DFT results

Task: estimate the HSE06 ΔSCF on r²SCAN+rVV10 geometries result for a C atom (in a molecule with no bond to the surface; bonded to H and 2 C; one of 5 alike) of intact adsorbed SiPh(OMe)3 on amorphous SiO2 with 4.1 Si-CH3 per nm² (coverage 0.69 per nm²) (remark: not checked against measurements; one small patch, and a learned potential made the glass).
Answer: core-level C 1s binding-energy shift (relative to C bonded to H and 2 C in gaseous SiPh(OMe)3, a mean over 5 such atoms) -1.04 eV